Simulation summary

Formula	Functional	Result
defect chalcopyrite ZnIn₂Te₄(100) on a chalcopyrite CuInTe₂(001) substrate	r2SCAN+rVV10 with HSE06 band edges	E_v(ZnIn₂Te₄) - E_v(CuInTe₂) -0.395 eV; E_c(ZnIn₂Te₄) - E_c(CuInTe₂) 0.220 eV
Fm-3m NaCl(110) on P63mc GaN(11-20)	r2SCAN+rVV10 with HSE06 band edges	E_v(NaCl) - E_v(GaN) -2.62 eV; E_c(NaCl) - E_c(GaN) 0.871 eV
tetragonal MgF₂(101) on a tetragonal KAgO(110) substrate	r2SCAN+rVV10 with HSE06 band edges	E_v(MgF₂) - E_v(KAgO) -3.83 eV; E_c(MgF₂) - E_c(KAgO) 2.84 eV
NaCl-type NaH(100) on a tetragonal Sr₄As₂O(001) substrate, lattice match 2	r2SCAN+rVV10 with HSE06 band edges	E_v(NaH) - E_v(Sr₄As₂O) -2.11 eV; E_c(NaH) - E_c(Sr₄As₂O) 1.04 eV
TiO₂(112) [I4₁/amd] on a tetragonal Cu₂WS₄(001) substrate	r2SCAN+rVV10 with HSE06 band edges	E_v(TiO₂) - E_v(Cu₂WS₄) -1.90 eV; E_c(TiO₂) - E_c(Cu₂WS₄) -0.612 eV
hexagonal Si₃N₄(101̄0) on a tetragonal CuAlS₂(101) substrate	r2SCAN+rVV10 with HSE06 band edges	E_v(Si₃N₄) - E_v(CuAlS₂) -1.16 eV; E_c(Si₃N₄) - E_c(CuAlS₂) 1.49 eV
hexagonal GaS(0001) on a hexagonal LaBr₃(101̄0) substrate	r2SCAN+rVV10 with HSE06 band edges	E_v(GaS) - E_v(LaBr₃) 1.65 eV; E_c(GaS) - E_c(LaBr₃) -0.471 eV
cubic NaF(100) on a cubic RuSi(110) substrate, lattice match 2	r2SCAN+rVV10 with HSE06 band edges	E_v(NaF) - E_v(RuSi) -4.97 eV; E_c(NaF) - E_c(RuSi) 3.17 eV
tetragonal SnO(001) on a trigonal Si₃N₄(101̄0) substrate	r2SCAN+rVV10 with HSE06 band edges	E_v(SnO) - E_v(Si₃N₄) 1.81 eV; E_c(SnO) - E_c(Si₃N₄) -4.09 eV
Fm-3m NaF(100) on P4mm BaTiO3(100)	r2SCAN+rVV10 with HSE06 band edges	E_v(NaF) - E_v(BaTiO₃) -2.30 eV; E_c(NaF) - E_c(BaTiO₃) 3.26 eV
trigonal Se(101̄0) on a tetragonal BAsO₄(100) substrate	r2SCAN+rVV10 with HSE06 band edges	E_v(Se) - E_v(BAsO₄) 5.78 eV; E_c(Se) - E_c(BAsO₄) 0.611 eV
cubic SrCl₂(111) on a rhombohedral Bi₂Te₃(0001) substrate	r2SCAN+rVV10 with HSE06 band edges	E_v(SrCl₂) - E_v(Bi₂Te₃) -2.46 eV; E_c(SrCl₂) - E_c(Bi₂Te₃) 3.92 eV
cubic NaBr(110) on a hexagonal Ba₄Ta₂O₉(101̄0) substrate	r2SCAN+rVV10 with HSE06 band edges	E_v(NaBr) - E_v(Ba₄Ta₂O₉) -0.499 eV; E_c(NaBr) - E_c(Ba₄Ta₂O₉) -0.762 eV
hexagonal CdS(101̄0) on a rock-salt LiF(100) substrate	r2SCAN+rVV10 with HSE06 band edges	E_v(CdS) - E_v(LiF) 3.68 eV; E_c(CdS) - E_c(LiF) -5.98 eV
P42/mnm MgF2(110) on I-42d CdGeAs2(101)	r2SCAN+rVV10 with HSE06 band edges	E_v(MgF₂) - E_v(CdGeAs₂) -6.68 eV; E_c(MgF₂) - E_c(CdGeAs₂) 2.50 eV
NaCl-type NaH(100) on a tetragonal SnO₂(100) substrate	r2SCAN+rVV10 with HSE06 band edges	E_v(NaH) - E_v(SnO₂) 2.86 eV; E_c(NaH) - E_c(SnO₂) 4.90 eV